Computed values

When P2O3 in Fdd2 is calculated with PBEsol, the density is 2.025 g/cm³, the mean distance to the nearest neighbour is 1.646 Å, the lattice constant b is 16.59 Å and the mean distance from the P site to its 3 nearest neighbours is 1.650 Å. When P2O3 (monoclinic, P21/m) is measured, the density is 2.135 g/cm³.
When MgP₄O₈ in P1̄ is calculated with r²SCAN, the lowest optical phonon at the zone centre (negative if imaginary) is -486.1 cm⁻¹.
When Cs2GeF2Cl4 in I4/mmm (at 2 GPa) is calculated with PBEsol, the mean electronic relative permittivity is 2.895, the long-wavelength refractive index (mean over directions) is 1.702 and the birefringence (extraordinary less ordinary index) is -0.077.
When Ga₃BNAs₃ in Amm2 is calculated with r²SCAN, the lowest optical phonon at the zone centre (negative if imaginary) is 78.76 cm⁻¹.